Task: estimate the DFT (r2SCAN) result for the (10-1) facet of potassium sodium magnesium oxide KNaMg3O4 in P-1 (remark: may be polar).
Answer: surface energy 1.15 J/m²

Task: estimate the DFT (r2SCAN) result for the (10-1) CaGeO3 surface in C2/c.
Answer: surface energy 0.69 J/m²